Calculated properties

r²SCAN-D4//ωB97X-D3(BJ) run on protonolysis reaction SiF(NH₂)₃(g) + NH₃(g) → Si(NH₂)₄(g) + HF(g) (remark: the same calculation in ωB97M-V missed its lab check on activation energies; the saddle lies below the separated products; part of the path wasn't followed, so the barrier may be higher) finished: activation enthalpy at 298 K (from separated reactants, singlet path) = 86.0 kJ/mol
DD-r²SCAN run on diamond cubic Si (space group Fd-3m), Bi on Si's site next to interstitial Si, in its lowest form at each charge finished: transition level above valence band (0/-1) = 0.85 eV, pressure coefficient of the transition level's height above the valence band (0/-1) = -13 meV/GPa, pressure coefficient of the transition level's depth below the conduction band (0/-1) = -4 meV/GPa
rev-vdW-DF2 run on reaction Pt(CH3)3(Cp)* → Pt(CH3)2(Cp)* + CH3* on Si-terminated PtSi(011) (axes b < a < c) precovered with 15.8 Si per nm², 1.58 nm² of surface per periodic cell (remark: this method missed its lab check on clean surfaces' barriers; the surface itself rearranges; the search may have missed a lower arrangement of the layer) finished: activation barrier from the adsorbed reactant = 0.81 eV, energy of the transition state relative to the gas-phase reactant = 0.18 eV
r2SCAN run on Ge-doped ZnO (P63mc, 6.25% of Zn sites substituted, 2.6×10²¹ cm⁻³), periodic array of neutral dopants, at the undoped r2SCAN lattice, site symmetry m (remark: not checked against measurements) finished: lattice strain along c if the cell were freed = -0.292 %, lattice strain perpendicular to c if the cell were freed = 0.114 %, linear lattice strain per dopant density = -0.08 Å³, calculated change in the band gap from the dopants' lattice strain alone = 0.006 eV